DFT results

compound & space group & case & method & result & measured \\
\hline
orthorhombic MgV2O3 & Immm & - & r²SCAN+U & B_0 179 GPa & - \\
ZrSnSiO6 & P21/c & - & r²SCAN+rVV10 & atomic volume 11.1 A^3/atom & - \\
β-BeO & - & - & diffusion Monte Carlo on cohesion (with LDA's fixed nodes) & DMC cohesive energy 6.08 eV/atom & BeO (P63mc): cohesive energy = 6.12 eV per atom (heats of formation) \\
(101)-oriented orthorhombic Sc3RuC4 surface & Immm & - & DFT (r2SCAN) & vacuum work function 2.82 eV & - \\
hexagonal ScZr2O3 & P-62m & - & DFT (r2SCAN) & shear modulus G 115 GPa; E 288 GPa & - \\
(001)-oriented tetragonal Cr3W2O15 surface & I-4 & no spin & DFT (r2SCAN) & surface energy 0.22 J/m² & - \\
monoclinic MgGaAlSnAs4 & Pc & - & r²SCAN+rVV10 & heat of formation -0.45 eV/atom & - \\
AgF2 & Pna21 & - & DFT (r2SCAN) & max. AM spin splitting 0.17 eV; mean altermagnetic spin-splitting energy ⟨ΔE⟩ 0.017 eV; E(lowest non-altermagnetic order) − E(lowest altermagnetic order) 8.6 meV per magnetic atom & - \\
Na2TeI6 & P-31c & - & r²SCAN+rVV10 & atomic volume 38.4 A^3/atom & - \\
(100)-oriented monoclinic TeSe2 surface & C2 & - & r²SCAN+rVV10 & surface energy 0.20 J/m² & - \\
GeSeS & P-1 & - & r²SCAN+rVV10 & calculated energy band gap 1.94 eV & - \\
hexagonal Hf3GeC2 & P6_3/mmc & - & DFT (r2SCAN) & atomic volume 14.7 A^3/atom & - \\